Computed values

At the DFT (r2SCAN) level, the recoil ejection of SiF from the surface of (100) face of silicon, 2×1 reconstructed and covered with one chlorine per dimer atom, after 3.4 chlorine atoms per square nanometer are swapped for fluorine (surface-normal impulse toward the vacuum on all of SiF, linked to the slab by 3 Si–Si bonds, its Si located 1.93 Å below the uppermost atom, 1.18 nm² cell at 0 K) shows a mean length of its Si-Si bonds to the surface (before the kick) of 2.37 Å, a Si-F bond length within the group (before the kick) of 1.61 Å and a Σq_Bader of the group before the kick of -0.02 e.